DFT results

K2Li3I5 (space group C2/m), neutral K vacancy, 30-atom cell | HSE06 | computed largest Eg near the Fermi energy 4.921 eV | computed highest occupied to lowest unoccupied eigenvalue gap 0.000 eV
La2Sc2BiSb(1 0 0) slab (space group #107), film thickness 4.5 Å | AM05 | N(E) within ~0.2 eV of EF 1.989 states/eV per atom
Rh3In3Ga (space group #166), In-site Ag, Ag doping level: 16.7% | r2SCAN | N(E) within ~0.4 eV of EF 0.442 states/eV per atom
β-CuCNS (space group #186), Cu-site vanadium, 1/8 substitution | N12-SX | computed highest occupied to lowest unoccupied eigenvalue gap 0.429 eV | total spin magnetic moment of the cell 4 μ_B | largest on-site spin moment 2.713 μ_B
Cs2K2NiO4 (space group Cm) | PBEsol | V/N 20.4 A^3/atom
Sr3YIr8 (space group Cm), neutral He interstitial, 36-atom cell, from the pure elements | PBEsol | defect formation energy 2.53 eV
RaGa2Br6 (space group #146), 2D slab, 4L | rVV10 (remark: doubtful) | electron affinity 4.18 eV
SnGe5 (space group P21/m) | PBEsol | V/N 24.7 A^3/atom
Fe2PtAu, (110)-oriented film, approx. thickness 8 Å, Ag instead of the outermost Au | v2-sregTM | magnetic moment per atom 1.61 Bohr magnetons per atom
Cu2ZnAlGa (space group #42) | PBEsol | computed energy gap 0.00 eV
CsRbTe (space group P4/nmm) | HSE06 | computed largest Eg near the Fermi energy 2.620 eV | computed highest occupied to lowest unoccupied eigenvalue gap 2.620 eV
Y2ScIn2(1 0 0) slab (space group #127), film thickness 11.7 Å | r2SCAN+D3(BJ) | vacuum work function 3.36 eV
Au3Ag3Ga (space group #176) | r2SCAN (remark: doubtful: it includes the strain energy of another functional's geometry) | E_f -0.04 eV/atom
Hf2Sn2S5Se3 (space group P3m1), neutral Hf interstitial, 48-atom cell | LDA | largest on-site spin moment 0.001 μ_B
Ru2Rh2NiAl5, (110)-oriented film, approx. thickness 8 Å, Ir instead of the outermost Ru | vdW-DF3-opt1 | vacuum work function 5.06 eV
LaIr4B4 (space group #86), neutral Ir monovacancy, 36-atom supercell, referenced to the pure elements | r2SCAN+SOC (remark: doubtful: it includes the strain energy of another functional's geometry) | defect formation energy 2.41 eV